With transition-state theory on rev-vdW-DF2//r²SCAN+rVV10 (no better than guessing on published processes), we obtain for the initial uptake of tetrakis(tert-butoxo)hafnium with no inhibitor on bare Cu(111) vs. AlN(0001), surface Al atoms ¾ NH₂-capped and ¼ NH₃-capped (at 10 Pa precursor) (remark: this method missed its lab check on sticking probabilities; first steps on ideal surfaces, not a film's selectivity; the limits are for a further step that takes 1 s or no time; this approach missed its lab check on selectivity) a lower estimate of log10 of the relative uptake rate, Cu(111) vs. AlN, at T = 250 °C of 7.0, a lower estimate of log10 of the relative uptake rate, Cu(111) vs. AlN, at T = 350 °C of 4.6, an upper estimate of log10 of the uptake rate on Cu(111) relative to AlN at 250 °C of 10.0 and an upper estimate of log10 of the uptake rate on Cu(111) relative to AlN at 350 °C of 8.9.